Sc5S6 (space group P-31c) by r²SCAN+rVV10 => V/N 19.4 Å3/atom
Co3AuO6 (space group P63/mmc) by r²SCAN+U => heat of formation -0.72 eV atom⁻¹